Computed values

crystal & case & method & remark & relative energy (wurtzite phase = 0) [meV per formula unit] \\
\hline
sphalerite-type GaN with Ca and Ti occupying 8.33% and 8.33% of the cation sublattice, respectively & zero pressure, one Ga$_{40}$Ca$_4$Ti$_4$N$_{48}$ SQS & r²SCAN & not checked against measurements & 14.8 \\
zinc-blende Al$_{0.67}$Sc$_{0.33}$N co-doped with 8.33% Ca on the cation sublattice and 8.33% O on the anion sublattice & zero pressure, one Al$_{28}$Sc$_{16}$Ca$_4$N$_{44}$O$_4$ SQS & LDA & not checked against measurements & 139.7 \\
rocksalt-structured Al$_{0.75}$Sc$_{0.25}$N with substitutional Lu at a cation fraction of 8.33% & zero pressure, one Al$_{32}$Sc$_{12}$Lu$_4$N$_{48}$ SQS & LDA & the same calculation in r2SCAN+rVV10 missed its lab check & 56.6 \\
vacancy-compensated Hf-doped rocksalt Al$_{0.67}$Sc$_{0.33}$N (Hf on 18.8% and vacancies on 6.25% of all cation sites) & zero pressure, one Al$_{20}$Sc$_{16}$Hf$_9$N$_{48}$ SQS & HSE06 on r2SCAN+rVV10 geometries & the same calculation in r2SCAN+rVV10 missed its lab check & -36.7 \\